1. GaAl2P2As (space group I-4m2): PBE (remark: without LO-TO splitting) top optical phonon 429 cm⁻¹
2. tetragonal TiCuAl₂ (space group P4/mmm): PBEsol (remark: without LO-TO splitting) top optical phonon 382 cm⁻¹